DFT results

Compound	Case	Functional	Remark	Distance in the product between the formerly bonded P and H atoms [Å]	Mayer bond index for the cleaved P-H bond in the product	Length of the new ruthenium–phosphorus bond in the reaction product [Å]	Mayer bond order of the product's new ruthenium–phosphorus bond	Length of the new ruthenium–hydrogen bond in the reaction product [Å]	Mayer bond order of the product's new ruthenium–hydrogen bond
the gas-phase oxidative addition Ru(dmbd)(CO)2 + PH3 → RuH(dmbd)(PH2)(CO)2	dmbd: 2,3-dimethylbutadiene	ωB97X-D3(BJ)	a species has a lower, rearranged form	2.52	0.08	2.46	0.84	1.59	0.80